cubic perovskite NaNbO3 by r2SCAN meta-GGA (remark: doubtful) -> hole mass (harmonic mean over directions) 1.580 m_e
InScSe3 in R-3c by DFT (PBE) -> hole mass (harmonic mean over directions) 0.330 m_e
AlBi2FeO6 in R3, at the lattice parameters of ScBi2FeO6 by DFT (PBEsol) (remark: doubtful) -> hole mass (harmonic mean over directions) 5.309 m_e
Ag2BaGeS4 in I-42m, under biaxial strain of +1% in the (001) plane by DFT (PBE) -> hole mass (harmonic mean over directions) 0.539 m_e, energy relative to the unstrained cell 1.131 meV/atom, mean in-plane stress, positive in tension 0.740 GPa
CSi3O8 in C2/m by DFT (PBE) -> hole mass (harmonic mean over directions) 1.613 m_e
ordered HfSnSe0.5S3.5 in P1 by GLLB-SC -> hole mass (harmonic mean over directions) 0.552 m_e
ordered Ga0.25Al0.75As0.75Sb0.25 in Cm, +1.5% [001]/[010] shear strain by DFT-LDA -> hole mass (harmonic mean over directions) 0.179 m_e, energy relative to the unstrained cell 0.698 meV/atom, shear stress 0.626 GPa
ordered MgIn0.5Ga1.5O4 in R-3m by r2SCAN meta-GGA (remark: doubtful) -> hole mass (harmonic mean over directions) 1.554 m_e
Al5As6In in P31m by r2SCAN meta-GGA -> hole mass (harmonic mean over directions) 0.292 m_e
tetragonal chalcocite (Cu2S), -1% axial strain in the [110] direction by r2SCAN+D3(BJ)-ATM (remark: doubtful) -> hole mass (harmonic mean over directions) 0.993 m_e [experiment: unstrained Cu2S (γ): hole mass 0.58 m_e (single crystal, 300 K, thermoelectric power)]
ordered GaSe0.5S0.5 in P63mc by r2SCAN+D4 -> hole mass (harmonic mean over directions) 0.414 m_e
demicheleite-(Br) (BiBrS), +2.4% strain along [001], no Poisson relaxation by PBE+D3(BJ) (remark: doubtful) -> hole mass (harmonic mean over directions) 1.087 m_e
NbReS8W2 in Pmm2 by DFT (PBEsol) -> hole mass (harmonic mean over directions) 0.722 m_e
Al2GaN3 in C222 by DFT-LDA -> hole mass (harmonic mean over directions) 0.614 m_e
PbCdSSe in R3m by r2SCAN+D3(BJ) -> hole mass (harmonic mean over directions) 0.446 m_e
Br6K2Se in Fm-3m, +1% axial strain in the [110] direction by DFT (PBE) (remark: doubtful) -> hole mass (harmonic mean over directions) 1.173 m_e